Simulation summary

[LDA] GeSb2Se4 (R3m), freestanding sheet, 1 layer (remark: doubtful): ionization energy = 5.69 eV